hexagonal intermetallic La₃Pd₃Pb₂ (P6₃/mcm) by GGA-PBEsol -> E_f -0.62 eV atom⁻¹
hexagonal intermetallic FeNi₃ (P6₃/mmc) by r²SCAN -> E_f -0.11 eV atom⁻¹
Fe5GaGe2 (I4/mmm) by r²SCAN -> E_f 0.01 eV atom⁻¹
triclinic CsSeS (P-1) by r2SCAN+rVV10 -> E_f -0.82 eV atom⁻¹
orthorhombic Cu₂NS₄ (Pca2₁) by r2SCAN+rVV10 -> E_f -0.17 eV atom⁻¹
trigonal magnesium beryllium nitride (MgBe₄N₃) (P-3m1), without spin polarization by r²SCAN -> E_f -1.01 eV atom⁻¹
hexagonal Ir₆Ge₂B (P-62m) by r²SCAN -> E_f 0.05 eV atom⁻¹
orthorhombic RbGa₂Al₅O₂N₆ (Cmc2₁) by r2SCAN+rVV10 -> E_f -1.66 eV atom⁻¹
R-Nb2O5 (C2/m) by HSE -> E_f -2.75 eV atom⁻¹ [measured: Nb2O5 (phase not stated): formation enthalpy = -1903.3 kJ/mol]
monoclinic GdY₁₆ScGa₆O₃₆ (Cm) by r²SCAN -> E_f -3.43 eV atom⁻¹
monoclinic thallium titanium oxide (Tl₂Ti₄O₉) (C2/m) by r2SCAN+rVV10 -> E_f -2.87 eV atom⁻¹
orthorhombic lead titanium oxide (Pb₂Ti₃O₈) (Pbam) by r²SCAN -> E_f -2.67 eV atom⁻¹
monoclinic lanthanum platinum germanide (La₂PtGe) (P2₁/m) by r²SCAN -> E_f -1.09 eV atom⁻¹
monoclinic Ni₁₂GaTe₂₀Cl₃ (C2/m) by r2SCAN+rVV10 -> E_f -0.34 eV atom⁻¹
monoclinic intermetallic Ti₂PbBi (C2) by r²SCAN -> E_f -0.07 eV atom⁻¹
rhombohedral intermetallic Pt₃In₅ (R-3m) by r²SCAN -> E_f -0.58 eV atom⁻¹
tetragonal beryllium tungsten nitride (Be₃WN₄) (I-42m) by HSE -> E_f -0.83 eV atom⁻¹
rock-salt CdS (Fm-3m) by r2SCANh -> E_f -0.76 eV atom⁻¹ [measured: CdS (greenockite, P63mc): formation enthalpy = -161.9 kJ/mol (298.15 K)]
triclinic lithium cadmium aluminum telluride (LiCd₂Al₅Te₁₀) (P1) by r2SCAN+rVV10 -> E_f -0.61 eV atom⁻¹
rhombohedral Ga₁₆Al₁₅Si₂As₃₁ (R3m) by r2SCANh -> E_f -0.53 eV atom⁻¹
tetragonal CuAl₂PN₄ (I-42m) by r²SCAN -> E_f -1.00 eV atom⁻¹
La2Si2O7 (P21/c) by HSE -> E_f -3.35 eV atom⁻¹
LuIG (Lu₃Fe₅O₁₂) by r2SCAN+U -> E_f -2.54 eV atom⁻¹
monoclinic intermetallic Sr₃NiCu₃ (C2/m) by r²SCAN -> E_f -0.01 eV atom⁻¹
Pb3Y4F18 (P-421c) by r²SCAN -> E_f -3.73 eV atom⁻¹
BaIrSn2 (Cmcm) by rev-vdW-DF2 -> E_f -0.57 eV atom⁻¹
Li3YIn2S6 (C2/m) by HSE06+D3 -> E_f -1.44 eV atom⁻¹
rhombohedral barium hafnium antimonide (BaHfSb₂) (R-3m) by r2SCAN+rVV10 -> E_f -0.93 eV atom⁻¹
Ac6AsS5 (P4/mmm) by r²SCAN -> E_f -2.21 eV atom⁻¹
Ge (P42/ncm) by r2SCAN+rVV10 -> E_f 0.05 eV atom⁻¹
hexagonal intermetallic ScPtIn (P-62m) by r²SCAN -> E_f -1.03 eV atom⁻¹
Li2Zr3N4 (P3m1) by r²SCAN -> E_f -1.58 eV atom⁻¹